First-principles data

- ZrPtSn in P-62m: r²SCAN frequency of the lowest Γ-point optical mode (negative values denote imaginary frequencies) -56.39 cm⁻¹
- NiCuIn4 in P4/mmm: HSE frequency of the lowest Γ-point optical mode (negative values denote imaginary frequencies) 71.58 cm⁻¹
- SnCd2SiSb4 in I-4: SevenNet-l3i5 (machine-learned potential) frequency of the lowest Γ-point optical mode (negative values denote imaginary frequencies) 32.51 cm⁻¹
- BaGe2 in P-3m1, using the BaSi2 cell parameters: r²SCAN frequency of the lowest Γ-point optical mode (negative values denote imaginary frequencies) 111.2 cm⁻¹